Fe3Pt3Sb2As in P-6; GGA-PBE (remark: doubtful: the cell and its end members may not have kept one structure); energy of mixing from FePtAs and FePtSb in the P-62m structure: 2.177 meV/atom
W2Mo5, (0001) slab, parent-cubic {111} orientation, with a thickness of about 13 Å; GGA-PBEsol; lattice constant a: 4.430 Å; mean distance to the nearest neighbour: 2.604 Å; height between the outermost atoms: 11.24 Å
SnGe4CSi14 in P1; GGA-PBE; energy of formation: 0.10 eV per atom
HfTiGe2Si2 in F222; GGA-PBE; bulk modulus: 123 GPa
Cs2AgInBrCl5 in I4mm; GGA-PBEsol; shear modulus (Hill average): 11.80 GPa; Young's modulus (Hill average): 31.44 GPa; highest zone-centre vibration of the computed cell: 264.7 cm⁻¹; energy of mixing from Cs2AgInCl6 and Cs2AgInBr6 in the Fm-3m structure: 3.393 meV/atom
TaVP2 in Imm2, (100) surface, 8.0 Å film; GGA-PBEsol; mean distance to the nearest neighbour: 2.367 Å; distance between the film's outermost nuclei: 6.535 Å; shortest distance between two atoms: 2.223 Å
CsLuS2 in R-3m, (11-20) face, 8.1 Å thick; GGA-PBE; electron affinity: 1.74 eV
wurtzite CdTe, (10-10) face, 4.0 Å thick; PW91; electron affinity: 3.65 eV [experimental value: CdTe (zinc blende, F-43m): electron affinity 4.3 eV]
Si2CGe in Cm, (010) face, 8.5 Å thick; PBEsol+D3(BJ); electron affinity: 4.83 eV
SnBiSbS4 in R3m; rev-vdW-DF2; volume: 25.1 Å³ per atom
LaZn3Pt2 in P6/mmm; SevenNet-l3i5 (machine-learned potential); energy of formation: -0.75 eV per atom
CaN2 in I4/mmm, neutral N vacancy, 24 atoms per supercell; r²SCAN; mean outward shift of the defect site's first shell of neighbours: -0.392 Å; largest shift of a host atom: 0.392 Å
CdSnHg2TeS3 in I4/mmm; SevenNet-l3i5 (machine-learned potential); volume: 24.4 Å³ per atom
ordered Zr0.5Ti0.5Pb in Pmma, W-for-Ti substitution, with 12.5% tungsten; LDA; lattice constant a: 8.352 Å; lattice constant b: 4.071 Å; lattice constant c: 5.043 Å; mean distance from the doped site to its 12 nearest neighbours: 3.120 Å; change in volume per atom: -0.145 %
Mo6AlPt in Pm-3, neutral Mo-on-Pt antisite, 32-atom cell; GGA-PBEsol; mean outward shift of the defect site's first shell of neighbours: -0.001 Å; largest shift of a host atom: 0.017 Å
3C-SiC, neutral H in an interstitial position, 54-atom host supercell, Si-rich regime; AM05 (remark: doubtful: it includes the strain energy of another functional's geometry); defect formation energy: 2.31 eV
Ga2NAs in P3m1; GGA-PBE; volume: 17.4 Å³ per atom
perovskite CsCaCl3; LDA; volume: 29.2 Å³ per atom
LiRhAl2 in I4/mmm, neutral Al-on-Li antisite, under +2% of biaxial strain in the (001) plane, 32-atom cell; r²SCAN; density of states within about 0.4 eV of the Fermi level: 0.335 states/eV per atom
Ga5AlAs4Sb2 in P1, neutral As vacancy (site 2 of 4), 24-site supercell, all Δμ = 0 relative to the elemental phases; GGA-PBEsol; defect formation energy: 2.37 eV
TiSi, (100) slab, roughly 7 Å in thickness, outermost Ti sites occupied by Ta; GGA-PBE; mean distance to the nearest neighbour: 2.644 Å; height between the outermost atoms: 5.665 Å; distance from a replaced site to the nearest atom of the rest of the film: 2.608 Å
RuNiAl4 in R-3m, (11-20) face, 6.1 Å thick; GGA-PBEsol; mean distance to the nearest neighbour: 2.428 Å; distance between the film's outermost nuclei: 4.255 Å; shortest distance between two atoms: 2.391 Å
chalcopyrite MgSnAs2 in I-42d, (110) surface, 4.3 Å film; GGA-PBE; ionization potential: 5.41 eV
Pt2Mo-type VNi2 in Immm, (010) surface, 8.9 Å film; PW91; density of states within about 0.2 eV of the Fermi level: 1.325 states/eV per atom